Computed values

When the reaction Ru(dmbd)(CO)3 → RuC9H10O3(NH2)* (in which the surface's Si-N bond parts, with what it took from the surface in brackets; Ru(dmbd)(CO)3 = tricarbonyl(2,3-dimethylbutadiene)ruthenium) at a full inhibitor layer of acetylacetone (enol) (bound by Hacac + NH2* → C5H7O2* + NH3; 3.4 per nm²) on a-Si₃N₄ with an areal density of 4.3 per nm² for NH₂ and 4.3 per nm² for NH (1.16 nm² cell) is calculated with optB88-vdW//r2SCAN+rVV10 (remark: not checked against measurements; from a constrained structure, not a true saddle; its edge-sharing tetrahedra may be unusually reactive; one patch of a glass that a learned potential made; other bonds change too; the slab has a lower form), the apparent activation energy relative to the separated reactants is 3.37 eV, the activation barrier from the adsorbed state is 4.14 eV and the change in transition-state energy due to the inhibitor (inhibited − uninhibited, most favorable site on each) is 2.52 eV.
When the reaction O-H* + Mo(NMe2)4 → O-Mo(NMe2)3* + HNMe2 (Mo(NMe2)4 = tetrakis(dimethylamido)molybdenum) at a full inhibitor layer of acetic acid (bound by AcOH + OH* → C2H3O2* + H2O; 3.4 per nm²), less one molecule per cell, on a-SiO₂ (4.1 OH/nm²) (1.45 nm² cell) is calculated with optB88-vdW//r2SCAN+rVV10 (remark: not checked against measurements; from a constrained structure, not a true saddle; one patch of a glass that a learned potential made; the slab has a lower form), the apparent activation energy relative to the separated reactants is -0.92 eV and the activation barrier from the adsorbed state is 0.05 eV.
When the reaction C5HF6O2* + H2 → Hhfac + H* at a full inhibitor layer of hexafluoroacetylacetone (enol) (bound by Hhfac → C5HO2F6* + ½ H2; 2.5 per nm²) on bare Ru(0001) (1.57 nm² cell) is calculated with optB88-vdW//r2SCAN+rVV10 (remark: r2SCAN+rVV10 missed its lab check on layers' densities and losses), the apparent activation energy relative to the separated reactants is 0.32 eV, the reaction energy before product desorption, relative to the separated reactants is -0.46 eV, the reaction energy including product desorption, relative to the separated reactants is 1.38 eV and the gaseous product desorption energy is 1.84 eV.
We ran optB88-vdW//r2SCAN+rVV10 on the reaction [C3H8N]* + HfCl4 → Cl* + [C3H8N]HfCl3* at a full inhibitor layer of trimethylamine (bound by NMe3 → C3H8N* + ½ H2; 3.4 per nm²) on bare W(110) (1.48 nm² cell) (remark: not checked against measurements; includes a rearrangement of the surface; the top may be a constrained point on the way into the layer) and found that its apparent activation energy relative to the separated reactants is -0.13 eV and its activation barrier from the adsorbed state is 0.43 eV.
We ran r2SCAN+rVV10 on the reaction [C4H9S]* + HfCl4 → Cl* + [C4H9S]HfCl3 at a full inhibitor layer of butanethiol (bound by BuSH → C4H9S* + ½ H2; 5.6 per nm²) on clean TiN(100) surface (1.78 nm² cell) (remark: not checked against measurements; from a constrained structure, not a true saddle; the reference layer relaxed to a lower form; the top may be a constrained point on the way into the layer) and found that its apparent activation energy relative to the separated reactants is 2.29 eV.